Computed values

At the DFT-r2SCAN level, AlInZrNb (P4mm) shows a density of 7.032 g/cm³, a mean distance to the nearest neighbour of 2.907 Å, a lattice constant a of 3.003 Å, a lattice constant c of 8.535 Å and a mean distance from the Nb site to its 12 nearest neighbours of 2.975 Å.
According to SevenNet-0 (machine-learned potential), CdMg₂S₂Te (P3m1) (remark: without LO-TO splitting) has a highest zone-center phonon of 278 cm⁻¹.
At the DFT-r2SCAN level, BaZn2As2 (P-3m1) (+2% biaxial strain in the (0001) plane) shows a median energy of the optical transitions of 3.455 eV, an energy relative to the unstrained cell of 6.762 meV/atom and a mean in-plane stress, positive in tension of 2.153 GPa.
According to DFT-r2SCAN, SnNa₂MgSe₄ (I-4) (on the lattice of MgAg2SnSe4) (remark: doubtful) has a hole mass (harmonic mean over directions) of 0.719 m_e.
According to rVV10, MoNbS4 (Pmmn) has a volume of 19.3 Å³ per atom.
At the DFT-HSE06 level, MnNaKCl₆ (C2) (spins 120° spiral) shows a magnetic moment of 0.01 μB per atom.
According to DFT (LDA), Mg3MnO4 (Pmmm) (+1.6% biaxial strain in the (010) plane) has a largest spin moment on one atom of 4.053 μB, a magnetocrystalline anisotropy (positive for an easy axis) of 0.012 meV/atom, a magnetocrystalline anisotropy per volume (positive for an easy axis) of 0.210 MJ/m³, an orbital moment of the most magnetic element of 0.003 μB, an energy relative to the unstrained cell of 4.411 meV/atom and a mean in-plane stress, positive in tension of 4.562 GPa.
According to MS1, NbTa₄CrSi₆ (P2/m) has a density of states within about 0.4 eV of the Fermi level of 0.531 states/eV per atom, a spin polarisation near the Fermi level of -0.53 % and a largest spin moment on one atom of 2.840 μB.
According to DFT-PBEsol, Al₂Pd₂AgNi (P3m1) has a density of states within about 0.2 eV of the Fermi level of 0.427 states/eV per atom.
At the DFT-HSE06 level, MoHfTi₂C₄ (C2/m) shows a volume of 10.5 Å³ per atom.
At the WC level, RuZr₆Si₂ (P-62m) (remark: doubtful: it includes the strain energy of another functional's geometry) shows a formation energy of -0.61 eV per atom.
According to DFT-HSE06, SrTiO₃ (strontium titanium oxide) (R-3c) has a formation energy of -3.28 eV per atom. Experiment gives SrTiO3 (Pm-3m) a formation enthalpy of -398.9 kcal/mol.